DFT results

- Ca$_{7}$B$_{2}$ (space group Pmc2$_{1}$): r2SCAN formation enthalpy -0.10 eV/atom
- Ni$_{2}$TiO$_{5}$ (space group P$\bar{1}$): r2SCAN+U net spin moment 0.00 μ_B/atom